| crystal | space group | method | average volume per atom [Å³/atom] |
|---|---|---|---|
| Ti3N2Cl2 | R-3m | r²SCAN | 13.9 |